Simulation summary

Q: What does DFT (PBEsol) give for the band of the wag of CH2 bonded to C and Zn (mixed with the rock of CH3 bonded to C; one mode per cell) at the reacting site after the step Hf-O-H* + ZnEt2 → Hf-O-ZnEt* + C2H6 (earlier: HfCl4 binds at O-H and loses Cl as HCl, then H2O replaces the grafted group's Cl with OH, releasing HCl (three times)) on low-cristobalite SiO<sub>2</sub>(101) (single-silanol coverage: 4.9 nm⁻²) (cell area 1.6 nm²) (remark: not checked against measurements; another conformer than in r2SCAN+rVV10; the product may have lower forms; rough, from few k-points)?
A: The absolute IR intensity A per cell (E ∥ surface, both directions summed) is 10 km/mol.